{"formula": "hexagonal Laves phase CaMg2", "experiment": "formation enthalpy = -0.145 eV/atom (C14 Laves)", "xc": "MACE-MPA-0 (machine-learned potential)", "formation energy [eV/atom]": -0.12}
{"formula": "monoclinic hafnium titanium sulfide HfTiS4", "sg": "P2/m", "case": "sheet, 1 layer", "xc": "r2SCAN meta-GGA", "remark": "doubtful: it includes the strain energy of another functional's geometry", "formation energy [eV/atom]": -1.63}
{"formula": "4H-SnS2", "experiment": "SnS2 (P-3m1): formation enthalpy = -154 kJ/mol (298 K)", "xc": "r2SCAN+D3(BJ)", "remark": "doubtful: it includes the strain energy of another functional's geometry", "formation energy [eV/atom]": -0.60}
{"formula": "tetragonal vanadium sulfide V5S4", "sg": "I4/m", "xc": "DFT (PBEsol)", "formation energy [eV/atom]": -1.06}
{"formula": "cubic intermetallic LuIn3", "sg": "Pm-3m", "xc": "revPBE+D3(BJ)", "remark": "doubtful: it includes the strain energy of another functional's geometry", "formation energy [eV/atom]": -0.39}
{"formula": "trigonal yttrium aluminum indium nitride Y3Al2InN6", "sg": "P3m1", "xc": "SevenNet-0 (machine-learned potential)", "formation energy [eV/atom]": -1.06}
{"formula": "β-WSi2", "experiment": "WSi2 (I4/mmm): formation enthalpy = -91.8 kJ/mol", "xc": "PET-MAD-S 1.6 (machine-learned potential)", "formation energy [eV/atom]": -0.24}
{"formula": "zircon (ZrSiO4)", "experiment": "formation enthalpy = -2033.4 kJ/mol, or -3.5125 eV/atom (zircon)", "xc": "DFT (PBE)", "formation energy [eV/atom]": -3.11}